Simulation summary

SrCa2Pt (#62), neutral oxygen interstitial (O_{i}), 32-atom simulation cell | HSE06 | calculated gap between filled and empty levels 0.000 eV
CaLa9Y2 (#123), neutral yttrium monovacancy (VY), 24-atom simulation cell | r2SCAN | mean outward shift of the defect site's first shell of neighbours -0.079 Å | largest shift of a host atom 1.117 Å
Zr2S3 (#163) | WC | density of states within about 0.4 eV of the Fermi level 0.461 states/eV per atom
Sc5SiS5(100) surface (#12), thickness t = 5.5 Å | r2SCAN | mean distance to the nearest neighbour 2.558 Å | distance between the film's outermost nuclei 3.989 Å | shortest distance between two atoms 2.475 Å
Ba3In5 (#194), neutral indium monovacancy (VIn) (10-fold site), 32-atom cell, Ba-rich growth conditions | PBEsol | defect formation energy 0.7 eV
Pt3In2Sb(010) surface (#63), thickness t = 7.1 Å | HSE06 (remark: doubtful: it includes the strain energy of another functional's geometry) | surface energy 0.9 J/m²
TiAuZnGa (#47), substitutional magnesium impurity at the zinc site (MgZn), 1/8 substitution | HSE06 | density of states within about 0.4 eV of the Fermi level 0.462 states/eV per atom
Hf5Te4 (#87) | PET-MAD-S 1.6 (machine-learned potential) | volume 24 Å³ per atom
CaNiRuGe2 (I-4m2), (100) surface, 6.0 Å film | r2SCAN | surface energy 1.6 J/m²
Y11ScPd2Ni2 (P1), close pair | r2SCAN | shortest distance between the two Sc atoms 3.440 Å
CsBi2F7, thin film exposing the (100) face, approximately 7 Å thick, indexed in the ordered unit cell, with H on the outermost F sites | HSEsol | calculated band gap 4.8 eV
VNi6Si (#123), substitutional platinum impurity at the nickel site (Pt_{Ni}) (next to 8 Ni and 4 Si), Pt doping level: 8.33% | HSE12s (remark: doubtful: the average over energy may be far from the value at the Fermi level itself, and can even change the other way) | density of states within about 0.4 eV of the Fermi level 0.488 states/eV per atom
α-cristobalite SiO2, substitutional niobium impurity at the silicon site (NbSi), Nb doping level: 25% | PBEsol | net spin moment of the cell 1 μB | largest spin moment on one atom 0.397 μB
CrIr3(0001) surface (#194), thickness t = 4.3 Å | PBEsol+SOC | calculated band gap 0.0 eV
MgBi2O6 (#136), substitutional gold impurity at the magnesium site (AuMg), 1/4 substitution | r2SCAN | substitution energy 7.1 eV
face-centered cubic Ir, rhenium substitutional (ReIr), Re doping level: 6.25% | MS-PBEl | density of states within about 0.4 eV of the Fermi level 0.901 states/eV per atom
ordered Cd0.5Hg0.5Se (#8) | SG4 | volume 29 Å³ per atom
6H-ZnS | N12 | calculated widest gap near the Fermi level 2.543 eV | calculated gap between filled and empty levels 2.543 eV [measured: band gap 3.84 eV (6H)]
NiCuAl2 (Fm-3m), (110) surface, 4.1 Å film | r2SCAN | work function 4.7 eV
AcAt3 (#176) | HSE06 | volume 46 Å³ per atom
NiCuIn4, thin film exposing the (101) face, ~7 Å slab cut parallel to the {111} planes of the cubic parent structure | PBEsol | lattice constant a 4.364 Å | lattice constant b 7.589 Å | mean distance to the nearest neighbour 2.647 Å | height between the outermost atoms 5.444 Å
ScNiGa (Imma) | r2SCAN+rVV10 | density of states within about 0.4 eV of the Fermi level 0.632 states/eV per atom
MnGa12(001) surface (#204), thickness t = 11.2 Å | MACE-MPA-0 (machine-learned potential) | surface energy 0.5 J/m²
Si6Ge5Sn (Pm), neutral Ge vacancy (site 2 of 5), 24-atom cell, from the pure elements | r2SCAN | defect formation energy 1.9 eV
CsLi2BaBr5 (#123), substitutional sulfur impurity at the bromine site (SBr) (6-fold site), 1/20 substitution | PET-OMat-S (machine-learned potential) | substitution energy 2.7 eV
SrPbTi2O6 (#12), neutral titanium on the strontium site (TiSr), pure-element reservoirs, 40-atom supercell | r2SCAN | defect formation energy 1.8 eV
TiPt8 (I4/mmm), Lu substituting for Pt (next to 10 Pt and 2 Ti), 1 in 24 | HSE06 (remark: doubtful) | substitution energy -2.9 eV
AuIn6Bi2 (#10) | HSE06 | calculated band gap 0.0 eV
Ca2Pd3AgSb4 (#115), neutral antimony monovacancy (VSb) (site 1 of 3), 30-atom simulation cell | HSEsol | density of states within about 0.4 eV of the Fermi level 0.355 states/eV per atom
TaTi2O6 (#136) | HSEsol | net moment 0.1 μB per atom
PdCu2Se4 (#74) | HSE06 | density of states within about 0.4 eV of the Fermi level 0.452 states/eV per atom
ordered Hf0.25Ti0.75Ge (#47), neutral titanium monovacancy (VTi) (next to 8 Ge and 4 Ti), 32-atom simulation cell | r2SCAN | mean outward shift of the defect site's first shell of neighbours -0.068 Å | largest shift of a host atom 0.183 Å